DFT results

* fifth intermediate in the aqueous cleavage of the Si-N bond of Si(NH2)2(OH)-NHSiH3 (a cluster model of silicon nitride) by HF, 3 further explicit waters, etchant at 1 mol/L, associative path; at this point: adduct: B3LYP-D4/C-PCM Si–N(leaving group) distance 1.986 Å, new Si–F bond length 1.717 Å, entering group–reaction centre–leaving group bond angle 85 degrees
* first transition state in the aqueous cleavage of the Si-N bond of Si(NH2)2(OH)-NHSiH3 (a cluster model of silicon nitride) by F⁻, 3 further explicit waters, etchant at 1 mol/L, associative path; at this point: Si-F forms: B3LYP-D4/C-PCM Si–N(leaving group) distance 1.725 Å, unsigned wavenumber of the imaginary mode 79 1/cm, bond-forming Si–F distance 2.452 Å, ∠(forming bond, bond to LG) 75 degrees
* first intermediate in the aqueous cleavage of the Si-N bond of Si(CH3)(OH)2-NHSiH3 (a cluster model of SiCN) by F⁻, 3 further explicit waters, etchant at 1 mol/L, associative path; at this point: adduct: B3LYP-D4/C-PCM Si–N(leaving group) distance 1.763 Å, new Si–F bond length 1.810 Å, entering group–reaction centre–leaving group bond angle 86 degrees
* first transition state in the aqueous cleavage of the Si-N bond of Si(NH2)3-N(SiH3)2 (a cluster model of silicon nitride) by water (helped by F⁻), 3 further explicit waters, etchant at 1 mol/L, associative path; at this point: Si-O forms and 2 H transfers: B3LYP-D4/C-PCM Si–N(leaving group) distance 1.785 Å, unsigned wavenumber of the imaginary mode 1004 1/cm, bond-forming Si–O distance 1.869 Å, ∠(forming bond, bond to LG) 87 degrees